First-principles data

| Compound | Space group | Theory | Incompressibility [GPa] |
|---|---|---|---|
| CuMo₂P | C2/m | r2SCAN | 244 |
| InLa₂O₂ | I4/mmm | PBEsol | 55 |
| YMgPd | P-62m | r2SCAN | 76 |
| CuPSe | Pnma | r2SCAN | 77 |
| osmium monosilicide | Pm3̄m | LDA | 323 |
| Zr3S | Cmcm | r2SCAN+rVV10 | 126 |
| pyrite-type ruthenium disulphide | - | r2SCAN+rVV10 | 189 |
| Sc₂CdO₄ | Fd3̄m | r2SCAN | 156 |
| Y₅S₇ | C2/m | r2SCAN+rVV10 | 84 |
| MnCo5Ga4 | R-3m | r2SCAN | 181 |
| Y3Ni | Pnma | r2SCAN | 52 |
| PtAgSbS₂ | Cmc2₁ | r2SCAN | 91 |